Calculated properties

DFT-HSE06 predicts that cubic HfCoNiIn [F-43m, no. 216] has a calculated bandgap energy of 0.0 eV.
DFT-r2SCAN gives orthorhombic Ag7Zn2Ga2 [Imm2, no. 44] a formation energy per atom of 0.0 eV per atom.
DFT (LDA) predicts that orthorhombic In3As2Sb (110) [Cmc21, no. 36] (8.6 Å thick) (remark: doubtful: it includes the strain energy of another functional's geometry) has a surface energy per unit area of 0.5 J m⁻².
DFT-PBEsol gives tetragonal Mg2HfZrRh4 [P4/mmm, no. 123] a DOS within ~0.4 eV of EF of 0.315 states/eV per atom.
DFT-r2SCAN gives monoclinic Hf4TiVN4 [Cm, no. 8] a density of 11.32 g/cm³, an average nearest-neighbor distance of 2.092 angstrom, a unit-cell edge length a of 9.992 angstrom, a b-axis lattice constant of 4.598 angstrom, a c-axis lattice parameter of 6.116 angstrom and an interaxial angle β in the conventional cell of 114.9 degrees.
DFT-PBEsol predicts that a neutral N interstitial in MnPdNi4 [F-43m] (24-atom cell, from the pure elements) has a formation enthalpy of 0.5 eV.
DFT (LDA) gives tetragonal Ni3ZnAl2 (110) [P4/mmm, no. 123] (4.1 Å thick) an E_vac − EF of 4.7 eV.
DFT-r2SCAN gives tetragonal RuIr8 (110) [I4/mmm, no. 139] (5.7 Å thick) an average nearest-neighbor distance of 2.634 angstrom, a separation of the film's two opposite outermost atomic planes of 3.650 angstrom and a separation of the closest pair of atoms of 2.623 angstrom.
r²SCAN+SOC predicts that orthorhombic TaPd6Cu5 (010) [Cmmm, no. 65] (17.6 Å thick) has an E_vac − EF of 4.6 eV.
MACE-MPA-0 (machine-learned potential) gives orthorhombic KNi2Sb2P2 (100) [Immm, no. 71] (15.7 Å thick) a surface energy per unit area of 0.6 J m⁻².
DFT-HSE06 predicts that the neutral indium self-interstitial (In_i) in rhombohedral Zr6RuIn [R-3, no. 148] (calculated in a cell of 32 atoms) has a DOS within ~0.4 eV of EF of 0.736 states/eV per atom.
DFT-HSE06 predicts that tetragonal Ni2Pd4AgBi [P4/mmm, no. 123] has a formation energy per atom of -0.3 eV per atom.
DFT-PBEsol gives orthorhombic In2Al2PAs3 [Cmm2, no. 35] a vt (polycrystal) of 2.726 km s⁻¹ and a Debye temperature ΘD from the average sound velocity of 310.7 K.
HLE16 predicts that the (110) surface of TaRu2In [P4/mmm] (9.0 Å film) has an E_vac − EF of 4.9 eV.
PET-OMat-S (machine-learned potential) predicts that monoclinic Ga2B3P5 [Cm, no. 8] has a bulk modulus B0 of 114 GPa.
MACE-MPA-0 (machine-learned potential) predicts that orthorhombic YCuO3 [Pbcm, no. 57] has an average volume per atom of 13 A^3/atom.